Computed values

Within r2SCAN+D4, BiLa2Te in #166 is found to have a volume of 35.3 Å^3/atom.
The (100) surface of Ga5PAs4 in I-4m2 (7.9 Å film) was studied in GGA-PBEsol, where its electron affinity equals 4.09 eV.